## BeCdSn2P4 in I-4, (100) surface, 5.7 Å film
r2SCAN results
theoretical VBM–CBM gap: 1.16 eV